First-principles data

LDA gives tetragonal AgCd$_{2}$GaS$_{4}$ (No. 121) a bulk elastic modulus of 71 GPa.
r²SCAN+SOC gives monoclinic ZnGaSnBi$_{3}$ (No. 5) a mean atomic volume of 34.3 Å³/atom.
vdW-DF-C09 gives orthorhombic In$_{3}$GaP$_{2}$Sb$_{2}$ (No. 25) a mean atomic volume of 28.9 Å³/atom.
GFN1-xTB (tight binding) gives tetragonal AlB$_{4}$N$_{5}$ (No. 119) (+1% uniaxial strain along [110]) a mean atomic volume of 6.9 Å³/atom.
B3PW91 predicts that orthorhombic Na$_{4}$InI$_{5}$ (No. 71) has a calculated energy band gap of 3.43 eV.
PBEsol gives orthorhombic Ga$_{5}$P$_{2}$As$_{2}$Sb (No. 44) (remark: without LO-TO splitting) a top zone-centre optical mode of 358 cm-1.
r2SCAN gives rhombohedral ScTiP$_{2}$ (No. 166) a density of electronic states g(E) within roughly 0.2 eV on either side of the Fermi level of 0.510 states/eV per atom and a Fermi-surface average of v$_{F}$ of 4.420 10⁵ m/s.
PBEsol predicts that tetragonal TiGaAl$_{2}$ (No. 139) has a formation enthalpy of -0.44 eV/atom.
BLYP predicts that tetragonal Ca$_{2}$Sc$_{2}$O$_{5}$ (No. 123) has a calculated smallest direct gap of 2.443 eV.
r²SCAN+SOC predicts that hexagonal HfPdGa (No. 187) has a density of electronic states g(E) within roughly 0.4 eV on either side of the Fermi level of 0.644 states/eV per atom.
Stillinger-Weber (force field) predicts that monoclinic CdZn$_{2}$HgSeTe$_{3}$ (No. 8) (remark: without LO-TO splitting) has a top zone-centre optical mode of 290 cm-1.
r2SCAN gives monoclinic LuInF$_{4}$ (No. 15) a wavenumber of the lowest-lying optical phonon at the Brillouin zone centre (negative if imaginary) of 35.82 cm-1, an ε$_{∞}$ (isotropic average) of 2.922 and a directionally averaged long-wavelength refractive index of 1.709.